Calculated properties

The reaction Si3H8(g) → Si3H7* + H* (dissociative adsorption) at the two atoms of one dimer (bare Si and bare Si) on clean Si(001)-2×1 (2.36 nm² cell) was studied in transition-state theory on HSE06-D3(BJ)//r2SCAN+rVV10 (remark: r2SCAN+rVV10 missed its lab check on barriers; a lower path may exist), where its log10 of the gas-surface reaction rate in s⁻¹ per free site at a reactant gas pressure of 1 Torr and 600 °C equals 4.3, its log10 of the gas-surface reaction rate in s⁻¹ per free site at a reactant gas pressure of 1 Torr and 800 °C equals 3.5, its log10 of the gas-surface reaction rate in s⁻¹ per free site at a reactant gas pressure of 1 Torr and 1000 °C equals 3.0, its log10 k (s⁻¹) for barrier crossing from the adsorbed state, 400 °C equals 10.1, its log10 k (s⁻¹) for barrier crossing from the adsorbed state, 600 °C equals 10.4 and its log10 k (s⁻¹) for barrier crossing from the adsorbed state, 800 °C equals 10.6.
Within transition-state theory on RPBE//r2SCAN+rVV10, the etch step (*O)3SiH + HCl(g) → (*O)3SiCl + H2(g) (HCl replacing H) on α-cristobalite SiO2(101) with 4.9 Si-H per nm² (1.63 nm² supercell) (remark: r2SCAN+rVV10 missed its lab check on barriers) is found to have a log₁₀[r(1 Torr, 25 °C)/s⁻¹] for reaction from the gas phase (r per free site) of -29.8, a log₁₀[r(1 Torr, 250 °C)/s⁻¹] for reaction from the gas phase (r per free site) of -15.9 and a log₁₀[r(1 Torr, 600 °C)/s⁻¹] for reaction from the gas phase (r per free site) of -8.3.